Calculated properties

crystal  system  functional  remark  result
sphalerite-type CdTe  Cd-site Sn, energetically preferred configuration in each charge state  DFT (r2SCAN)  not checked against measurements  diagonal component of the isotropic elastic dipole tensor, P11 = P22 = P33 (charge state +2, EF at VBM, positive for lattice expansion) 4.4 eV
F-43m ZnSe containing 6.9×10²⁰ cm⁻³ of I_Se defects (3.12% of Se sites)  neutral dopants on a regular lattice, r2SCAN cell of the dopant-free crystal  DFT (r2SCAN)  not checked against measurements  SOC-induced change in EF − E_CBM (undoped host, rigid-band approximation, same electron concentration) 0.002 eV